First-principles data

wurtzite aluminium nitride, (S_{N}–Hf_{Al}) defect complex, charge 0, spin 1, about C3v symmetry, nucleus: N with 4 Al at 1.93 to 1.96 Å and 1 Hf at 2.45 Å, 2.45 Å from the atom with the most spin by r2SCAN on HSE06 geometries => e²Qq/h (¹⁴N) 0.47 MHz, ∫(ρ↑ − ρ↓) dV over the atom's Voronoi cell 0.056 electrons